Formula & Symmetry & Case & Method & Remark & Result \\
\hline
hexagonal La$_2$O$_3$ & - & Sr$_{La}$-H$_{i}$ complex, in its lowest form at each charge & HSE06 & the pair may not be bound; not checked against measurements & (0/-2) charge transition level above the VBM at -1.5% hydrostatic volume change 3.521 eV; (0/-2) charge transition level above the VBM at +1.5% hydrostatic volume change 3.505 eV; thermodynamic transition level ε(0/-2) relative to the valence band maximum under -2% biaxial strain in the (001) plane 3.516 eV; thermodynamic transition level ε(0/-2) relative to the valence band maximum under +2% biaxial strain in the (001) plane 3.408 eV; defect level E(0/-2) − E$_v$ in the most stable orientation, uniaxially stressed along [100] to -1% strain 3.487 eV; defect level E(0/-2) − E$_v$ in the most stable orientation, uniaxially stressed along [100] to +1% strain 3.506 eV \\
α-cristobalite SiO2(101) with 4.9 single silanols per nm² & - & reaction O-H* + Ge(OMe)4 → O-Ge(OMe)3* + MeOH (first ligand exchange), 1.63 nm² cell & transition-state theory on HSE06-D3(BJ)//r2SCAN+rVV10 with a ωB97M-V cluster correction & r2SCAN+rVV10 missed its lab check on barriers & log10(k/s⁻¹) from the adsorbed state at 100 °C 0.1; log10(k/s⁻¹) from the adsorbed state at 200 °C 2.6; log10(k/s⁻¹) from the adsorbed state at 300 °C 4.2; log10(k/s⁻¹) from the adsorbed state at 400 °C 5.4 \\
gaseous Sc(NH2)(OiPr)2 & - & name: amidodiisopropoxoscandium & binary-encounter-Bethe (BEB) theory on Hartree-Fock orbitals with an ωB97M-V threshold & not checked against measurements & total ionisation cross section σ$_{ion}$ for 70 eV electrons 24.4 Å²; total ionisation cross section σ$_{ion}$ for 100 eV electrons 24.2 Å²; total ionisation cross section σ$_{ion}$ for 200 eV electrons 19.7 Å²; total ionisation cross section σ$_{ion}$ for 500 eV electrons 11.8 Å²; total ionisation cross section σ$_{ion}$ for 1000 eV electrons 7.20 Å² \\
As$_2$Se$_3$ & C2/m, monoclinic & I$_{Se}$, on the 4i site with 3 As neighbours at a mean 2.58 Å, with the pure elements as reservoirs & r2SCAN+rVV10 with HSE06 band edges & not converged with the cell's size; not checked against measurements & formation energy ΔE$_f$ with the Fermi level at the center of the bandgap 0.24 eV; most stable charge state with the Fermi level at midgap 1 e \\
gas-phase adduct of Zn(C$_2$H$_5$)(NH$_2$) with NH$_3$ preceding protonolysis to Zn(NH$_2$)$_2$ and C$_2$H$_6$ & - & singlet & PBE0-D3(BJ)//ωB97X-D3(BJ) & not checked against measurements & 298 K enthalpy referenced to the isolated reactants -42.3 kJ/mol \\
Co substituting for Si at the coincidence interface of C54 TiSi2(001) with two sheets of graphene & - & substituting for Si 4.1 Å from the interface plane, one solute atom per 0.59 nm², matched at 1:4 surface cells, rotated by 0.1°, graphene strained by -2.8% and -3.4%, with a the shortest axis and c the longest & r2SCAN+rVV10 & not checked against measurements; an idealized interface, with no sites tried inside the graphene & segregation energy E$_{seg}$ (zero: solute substituting in bulk TiSi$_2$, negative: bound) -0.69 eV \\
Hf solute at the Σ13 (510)/[001] symmetrical tilt grain boundary of bcc Mo & - & substituting on the most compressed Mo site, one solute atom per 0.76 nm² & r2SCAN & this method missed its lab check & dopant or impurity segregation energy, bulk Mo substitutional site as zero (negative if trapped) 0.47 eV \\
Ir & Fm$\bar{3}$m, cubic & cleavage through a sheet of Ga on Ir sites in the (111) plane, 3.91 Ga per nm² or 1 per 4 primitive cells of the plane, neutral cell, cut between atomic planes 2.22 Å apart & r2SCAN & not checked against measurements & change in unrelaxed cleavage energy per Ga atom with respect to the pristine crystal -0.45 eV; ideal cleavage strength (rigid separation) 39.3 GPa; relative change in peak traction with respect to the pure crystal -7.4 % \\
amorphous InGaZnO4 of low density (5.53 g/cm³) & - & H atom (neighbours Ga at 1.69 Å (which has 3 O), In at 1.92 Å (4 O); nearest O at 2.68 and 2.74 Å) at an O vacancy with one H 3.2 Å away (charge -1; as H on metal; the missing O was bonded to 3 In and 1 Ga; the metals nearest to the vacant site are Zn at 1.4 Å, In at 1.8 Å, In at 2.3 Å, Ga at 3.0 Å and Ga at 3.5 Å) & LAK on r2SCAN geometries & such values missed their lab check, which had only other elements; a learned potential made the glass; metals trap two of the electrons, and in HSE06 such forms are almost never as stable as charge +1; includes a lasting rearrangement of the glass & quadrupolar coupling C_Q(²H) 0.064 MHz; electric-field-gradient (EFG) asymmetry η 0.36 \\
ordered In$_{0.25}$Al$_{0.75}$P & P$\bar{4}$3m, cubic & Sr$_{In}$, an ordered alloy & r2SCAN & - & number of unpaired spins in charge state +2 1; number of unpaired spins in charge state 0 1; number of unpaired spins in charge state -1 0.0; m$_{loc}$(Sr), q = +2, PAW-sphere projection 0.05 μ_B \\
rock salt AlN with Be on 16.7% of the cation sites and Ge on 16.7% of the cation sites & - & stress-free, one quasi-random Al32Be8Ge8N48 cell & LDA & the same calculation in r2SCAN+rVV10 missed its lab check & energy relative to the wurtzite phase 395.1 meV per formula unit \\
InMe3 adsorbed on GaN(0001), with three Cl for every four top Ga atoms & - & coverage 0.95 per nm², intact & r2SCAN+rVV10 & partly dissociated, with a bond stretched by over 18%; the slab has an unscreened polarization field; a bond of the surface opens & adsorbate charge state from Bader charge analysis (net charge, electron gain negative) 0.36 e; vacuum level shift ΔE$_{vac}$ due to adsorption -1.10 eV \\
V_O–H complex near the a-HfO$_2$/1L-WS$_2$ interface & - & 1.1 Å into the amorphous HfO2 from interface 1 & HISS & one site in one model; the defect moves or rebonds away from this site; a lower structure may be missing; not checked against measurements & H binding energy vs. the free atom, positive when bound, E$_F$ at the 1L-WS$_2$ CBM 2.30 eV \\
hydroxylated wurtzite ZnO(0001) with 5.6 bridging OH/nm² & - & reaction OH* + MeOH → OMe* + H2O (surface group's replacement), 1.08 nm² cell & HSE06-D3(BJ)//r2SCAN+rVV10 & not checked against measurements; a barrierless path may exist; the polar slab has an unscreened field; the product isn't quite the equation's; the saddle may be that of another motion & energy barrier measured from the adsorbed state 0.01 eV; apparent barrier referenced to separated reactants -0.96 eV; activation energy of the reverse reaction starting from the adsorbed products 0.32 eV; overall activation energy, largest rise from any state to a later one, with desorption included 1.31 eV \\
cleavage of the Al–As bond by H₃PO₄ in water for the AlCl₂(H₂O)-AsH₂ cluster model of AlAs & - & 1 M etchant, 3 extra explicit solvent waters, competing path to the lowest found, bond from metal to incoming group forms first & PBE0-D3(BJ)/SMD//B3LYP-D4 & this method missed its lab check; the metal has fewer neighbors than in many solids, so may react far more easily than its film; the metal may hold too few waters; ωB97M-V's barriers on metals are below measured ones & ΔG‡(25 °C, largest rise from reactants or any earlier minimum) 54.8 kJ/mol \\
amorphous Ga-Zn-O with Ga:Zn = 2:1 & - & Ga atom (bonded to 4 O at 1.82 to 1.86 Å) (the lower in coupling of 2 such), defect-free, quenched sample 3 & HSE06 on r2SCAN geometries & such values missed their lab check; a learned potential made the glass & gallium-71 quadrupolar coupling C_Q 10.3 MHz \\
reaction SiH3CH3* → CH3* + SiH3* on Si-terminated CoSi2(111) precovered with 2.7 Me-amd per nm² & - & 1.49 nm² cell, Me-amd: N,N'-dimethylacetamidinate & harmonic transition-state theory on rev-vdW-DF2 & this method missed its lab check on clean surfaces' barriers; the layer rearranges into a lower form than its reference; the layer has a lower arrangement that the search missed; counts from the reactant's rearranged layer; the top may be too high, as its layer is in a higher form than the reactant's; the barrier may be too low, as DFT didn't follow the whole path & log₁₀ of the forward rate constant k$_f$ (s⁻¹) at 200 °C -8.7; log₁₀ of the forward rate constant k$_f$ (s⁻¹) at 300 °C -4.9; log₁₀ of the forward rate constant k$_f$ (s⁻¹) at 400 °C -2.2 \\
elementary step Si$_2$H$_6$_ad → 2 SiH$_3$_ad on Ru(10$\bar{1}$5) with an O precoverage of 8.9 × 10¹⁴ atoms/cm² & - & 1.35 nm² cell & r2SCAN+rVV10//rev-vdW-DF2 & the same calculation in rev-vdW-DF2 missed its lab check on clean surfaces' barriers; it may split as it lands; the layer rearranges into a higher form than its reference, and a lower one may exist; the search may have missed a lower arrangement of the layer & activation barrier relative to the adsorbed reactant 0.51 eV \\
amorphous La2Si2O7 & - & reaction Si-O + CH3OH → Si-OCH3 + H-O of one molecule with one Si-O bond, at one 1.62 Å bond picked for a low transition state, with the attacked Si bonded to 4 O, and the leaving O to 1 Si and 2 La at angles of 85° and 125° to the bond, at the transition state & r2SCAN+rVV10 & a learned potential made the glass; other bonds change too & Si–O distance (attacked atom to leaving atom) 1.88 angstrom; distance of the molecule's oxygen atom from the attacked silicon atom 1.78 angstrom; distance between the O of the molecule and the transferred H 1.93 angstrom; separation between the departing oxygen and the hydrogen being transferred 0.98 angstrom \\
the reactant complex of the gas-phase ligand exchange TaH2F3 + SiH4 → TaH3F2 + SiH3F & - & singlet & ωB97M-V//ωB97X-D3(BJ) & not checked against measurements & 298 K enthalpy referenced to the isolated reactants -28.5 kJ/mol \\
reaction Pt(CH3)3(Cp)* → Pt(CH3)3* + (Cp)* on Si-terminated PtSi(011) (axes b < a < c) precovered with 15.8 Si per nm² & - & 1.58 nm² cell & rev-vdW-DF2 & this method missed its lab check on clean surfaces' barriers; the search may have missed a lower arrangement of the layer; the clean surface's value is doubtful; DFT didn't follow the whole path; it binds differently on the clean surface & ΔE$_{TS}$ relative to the clean surface (gas-phase reference for both) -0.16 eV \\
ordered AlSb$_{0.75}$As$_{0.25}$ & P$\bar{4}$3m, cubic & Pt$_{Al}$, an ordered alloy & HSE06 & spin-orbit coupling matters here, and is left out; less sure for a partly filled d or f shell & trap level E$_t$ − E$_v$ (+1/0) 0.35 eV; trap depth E$_c$ − E$_t$ (+1/0) 1.07 eV; trap level E$_t$ − E$_v$ (0/-1) 0.74 eV; trap depth E$_c$ − E$_t$ (0/-1) 0.69 eV \\
intermetallic TaAl$_3$ & I4/mmm, tetragonal & D022 structure, under a constant hydrostatic tension of 2 GPa, in tension along [001], other stresses relaxed, stress and strain counted from the hydrostatic state & PBEsol & past the first instability in r2SCAN & true tensile stress at 30% strain 28.4 GPa \\
clean GaAs(001)-(2×4)β2 & - & neutral Ge atom on Ga's site, 2.55 nm² cell & r2SCAN+rVV10 & this method missed its lab check; includes a rearrangement of the surface & E$_{seg}$, 6th → 2nd atomic layer (4-fold site), negative if favorable -0.40 eV; ΔE(6→4), negative when favorable -0.27 eV \\